{"formula": "Al2GaNi5", "sg": "Cmmm, no. 65", "xc": "r2SCAN with the RPA's correction", "mean energy of a vacancy set including the random-phase approximation correction [eV]": 1.13}